First-principles data

## isolated Ti adatom on Cu(111) under 3% biaxial tensile strain
PBEsol results
remark: the same calculation in r2SCAN+rVV10 missed its lab check on metal adatoms
adsorption energy from the free atom (negative if bound): -3.823 eV